| Crystal | Space group | Case | Functional | Result |
|---|---|---|---|---|
| In<sub>5</sub>Al<sub>3</sub>As<sub>2</sub>Sb<sub>6</sub> | Pm, #6 | Te<sub>As</sub> (next to 3 Al and 1 In), 1 in 4 | DFT (PBEsol) | calculated occupied-unoccupied gap 0.000 eV |
| TaWGe (tantalum tungsten germanide) | P31m, #157 | Hf<sub>Ta</sub>, 1 in 9 | DFT (PBEsol) | DOS within ~0.4 eV of E<sub>F</sub> 0.450 states/eV per atom |
| Rh<sub>4</sub>Cu<sub>5</sub> intermetallic | I4/mmm, #139 | neutral Cu<sub>Rh</sub>, 27-atom cell | r2SCAN meta-GGA | DOS within ~0.4 eV of E<sub>F</sub> 1.006 states/eV per atom |
| TaV<sub>2</sub> Laves phase | Fd-3m, #227 | Cd<sub>V</sub>, 1 in 16 | r2SCAN meta-GGA | cell parameter a 7.144 Å; average distance from the impurity site to the 6 nearest atoms 2.624 Å; atomic volume change ΔΩ/Ω<sub>0</sub> 1.736 % |